Simulation summary

We ran r²SCAN molecular dynamics on one impact of a neutral 25 eV Ar atom on fluorinated monoclinic HfO2(-111) with 18.3 × 10¹⁴ F atoms/cm² (incident along the normal, on a line that passes 1.14 Å from F 1.0 Å above the top and 1.30 Å from Hf 0.5 Å below the top, slab at 0 K) (remark: one trajectory, not a mean) and found that its highest recoil energy among the slab's fluorine atoms is 5.59 eV.